Computed values

With DFT-r2SCAN, we obtain for a Ga atom (bonded to 4 O; 3.90 Å from the defect) at an O vacancy holding one H (charge +1; as H on metal; the missing O was bonded to 2 Ga and 1 Zn; nearest metals Ga at 1.8 Å, Zn at 1.8 Å, Ga at 2.9 Å, Zn at 3.8 Å and Ga at 3.9 Å) in InGaZnO₄ in the amorphous state (remark: not checked against measurements; a learned potential made the glass; without the cell's charged background, about 0.2 eV higher per unit of positive charge; with the core hole its sign may differ) an initial-state contribution to the Ga 1s binding energy shift from the average over Ga atoms in the defect-free film of -0.04 eV and a defect-induced initial-state shift in the Ga 1s binding energy of the same atom of -0.01 eV.